Computed values

crystal  symmetry  functional  remark  maximum zone-center phonon frequency (no LO-TO splitting) [cm^-1]
monoclinic ordered BaS0.8Se0.2  C2/m, No. 12  PET-OMat-S (machine-learned potential)  without LO-TO splitting  207